Simulation summary

Calculations on Ti3NbC4 [R-3m] with DFT (PBEsol) yield an electron-phonon resistivity at 300 K of 19 micro-ohm cm.

With DFT (PBEsol), we obtain for Mg2InN [P63/mmc] an electron-phonon resistivity at 300 K of 38 micro-ohm cm.

Calculations on LaPt2Sn [R-3m] with DFT (PBEsol) yield an electron-phonon resistivity at 300 K of 20 micro-ohm cm.

Calculations on HfNi5Al4 [P4/mmm] with r2SCAN meta-GGA yield an electron-phonon resistivity at 300 K of 12 micro-ohm cm.

Calculations on V4CN3 [Cmm2] (lattice parameters set to Ta4CN3 values) with r2SCAN meta-GGA (remark: doubtful) yield an electron-phonon resistivity at 300 K of 183 micro-ohm cm.

With DFT (PBEsol), we obtain for Sc4ZrRh [P4/mmm] an electron-phonon resistivity at 300 K of 67 micro-ohm cm.

With DFT (PBEsol), we obtain for Mo2RuAl3 [P63/mmc] (lattice parameters set to Nb2RuAl3 values) an electron-phonon resistivity at 300 K of 81 micro-ohm cm.

Calculations on Ti2RuB2 [P4/mbm] with r2SCAN meta-GGA (remark: doubtful) yield an electron-phonon resistivity at 300 K of 29 micro-ohm cm.

With r2SCAN meta-GGA, we obtain for MoCuNi2 [I4/mmm] an electron-phonon resistivity at 300 K of 51 micro-ohm cm.

Calculations on Zr2CB [P4mm] with DFT (PBEsol) yield an electron-phonon resistivity at 300 K of 11 micro-ohm cm.

Calculations on TiV2Si2 [P4/mbm] with r2SCAN meta-GGA yield an electron-phonon resistivity at 300 K of 44 micro-ohm cm.

With DFT (PBEsol), we obtain for Hf2AlO [P63/mmc] (on the lattice of Ti2AlO) an electron-phonon resistivity at 300 K of 40 micro-ohm cm.

With DFT (PBEsol), we obtain for TiMoZnAl [Pmmm] (on the lattice of TiMoAuAl) an electron-phonon resistivity at 300 K of 20 micro-ohm cm.

With DFT (PBEsol), we obtain for SrNi2Si2 [I4/mmm] an electron-phonon resistivity at 300 K of 23 micro-ohm cm.

With r2SCAN meta-GGA, we obtain for Ba2CuAu [R3m] (lattice parameters set to Ba2CuZn values) an electron-phonon resistivity at 300 K of 35 micro-ohm cm.

With r2SCAN meta-GGA, we obtain for TaMoAs2 [Imm2] (+2% biaxial strain in the (100) plane) an electron-phonon resistivity at 300 K of 30 micro-ohm cm.

Calculations on Ta5VN6 [P-6] with DFT (PBEsol) (remark: doubtful) yield an electron-phonon resistivity at 300 K of 36 micro-ohm cm.

Calculations on NbIrCo2 [P4/mmm] (ε_biax = +0.8% in the (110) plane) with r2SCAN meta-GGA yield an electron-phonon resistivity at 300 K of 11 micro-ohm cm.

With DFT (PBEsol), we obtain for AlRu2B2 [P4/mbm] (remark: doubtful) an electron-phonon resistivity at 300 K of 132 micro-ohm cm.

Calculations on HfTiPdCu [P4mm] with DFT (PBEsol) yield an electron-phonon resistivity at 300 K of 18 micro-ohm cm.

Calculations on LaYAgZn [F-43m] with DFT (PBEsol) yield an electron-phonon resistivity at 300 K of 64 micro-ohm cm.

With r2SCAN meta-GGA, we obtain for MgRuAs [P4/nmm] an electron-phonon resistivity at 300 K of 84 micro-ohm cm.

Calculations on HfNbNi [Ima2] with DFT (PBEsol) yield an electron-phonon resistivity at 300 K of 56 micro-ohm cm.

With DFT (PBEsol), we obtain for Sr2CaLaIr [P4/mmm] an electron-phonon resistivity at 300 K of 30 micro-ohm cm.

With r2SCAN meta-GGA, we obtain for ZrHf2Ru [P4mm] (on the lattice of ZrTa2Ru) an electron-phonon resistivity at 300 K of 31 micro-ohm cm.

Calculations on BaCo2GeP [I4mm] with DFT (PBEsol) yield an electron-phonon resistivity at 300 K of 26 micro-ohm cm.

With DFT (PBEsol), we obtain for YCoBN [P4/nmm] an electron-phonon resistivity at 300 K of 13 micro-ohm cm.

Calculations on CoNiCuAl3 [P3m1] (ε_biax = -0.8% in the (11-20) plane) with r2SCAN meta-GGA yield an electron-phonon resistivity at 300 K of 8 micro-ohm cm.

Calculations on RuZn6 [Fm-3m] with r2SCAN meta-GGA yield an electron-phonon resistivity at 300 K of 48 micro-ohm cm.

With DFT (PBEsol), we obtain for NiCo2SiGe [P-6m2] (at 3 GPa) an electron-phonon resistivity at 300 K of 14 micro-ohm cm.

With DFT (PBEsol), we obtain for tricopper germanide [P63/mmc] an electron-phonon resistivity at 300 K of 7 micro-ohm cm.

With DFT (PBEsol), we obtain for Ta5VCN5 [P3m1] an electron-phonon resistivity at 300 K of 24 micro-ohm cm.